When CdTe in R3m is calculated with SCAN+rVV10, the formation enthalpy is -0.44 eV per atom. In the lab, CdTe (F-43m) shows a formation enthalpy of -92.5 kJ/mol (single crystal, 298 K). We ran r2SCAN on MnTeF in P3m1 (remark: not the ground state; doubtful: it includes the strain energy of another functional's geometry) and found that its formation enthalpy is -1.38 eV per atom.